Br-doped In$_{2}$O$_{3}$ (Ia-3, 9.5×10²⁰ cm⁻³, 2.08% of O sites substituted) (neutral dopants in a periodic supercell, undoped r2SCAN lattice parameters, without SOC) was studied in LAK on r2SCAN geometries (remark: the same calculation in HSE06 missed its lab check), where its Fermi energy measured from the top of the valence band equals 3.110 eV, its absorption-edge blueshift equals 1.209 eV, its electron optical effective mass equals 0.395 mₑ and its unscreened plasma frequency equals 1.83 eV.

Within LAK on r2SCAN geometries, AlP (F-43m) at a substitutional Ge doping level of 7.6×10²⁰ cm⁻³ (Al-site dopant fraction x = 3.12%) (neutral dopants in a periodic supercell, undoped r2SCAN lattice parameters, without SOC) (remark: the same calculation in HSE06 missed its lab check; the band is ill-defined, so it's taken as rigid; dopant states pin the Fermi level, so the carrier count is an estimate) is found to have a Fermi energy measured from the top of the valence band of 2.527 eV.

Within r2SCAN meta-GGA, α-Ga$_{2}$O$_{3}$:Zr (R-3c) with Zr_Ga on 6.25% of Ga sites, 2.6×10²¹ cm⁻³ (neutral dopants in a periodic supercell, undoped r2SCAN lattice parameters, without SOC) (remark: the same calculation in HSE06 missed its lab check; the Fermi level is uncertain) is found to have a Fermi energy measured from the top of the valence band of 5.378 eV.

Zn2SnO4 (P4122) with In on 6.25% of the Zn sites (1.5×10²¹ cm⁻³) (periodic array of neutral dopants, site beside 6 O, at the undoped r2SCAN lattice, site symmetry 2, no spin-orbit coupling) was studied in TASK on r2SCAN geometries (remark: the same calculation in HSE06 missed its lab check; another form is close in energy, and other methods may prefer it), where its Fermi energy measured from the top of the valence band equals 4.086 eV, its absorption-edge blueshift equals 1.192 eV, its electron optical effective mass equals 0.482 mₑ and its unscreened plasma frequency equals 2.10 eV.